DFT results

clean CoSi₂(111) with the surface stacking sequence Si/Co/Si, surface Co atom (bonded to 7 Si, and to S of the adsorbate; 0.3 Å below the adsorbate-free surface's top heavy atom) beside intact adsorbed MeSH, adsorption density 0.91 nm⁻² / PBEsol ΔSCF on r2SCAN+rVV10 geometries (remark: its lab check passed, but had no case like this; its calibration, in a metal, may not carry over) / Co 2p3/2 binding energy (referenced to the Fermi level, calibrated to one measured line): 778.46 eV
Co(0001) (clean surface), surface Co atom (bonded to 9 Co, and to N and Si of the adsorbate; 0.2 Å above the adsorbate-free surface's top heavy atom; one of 2 alike) beside reacted SiH(NMe2)3 (split into C6H18N3Si (on Co) and H (on Co)), adsorption density 1.19 nm⁻² / RPBE ΔSCF on r2SCAN+rVV10 geometries (remark: its lab check passed, but had no case like this; its calibration, in a metal, may not carry over; other products may be lower; about the mean of a spin-split line) / Co 2p3/2 binding energy (referenced to the Fermi level, calibrated to one measured line): 778.22 eV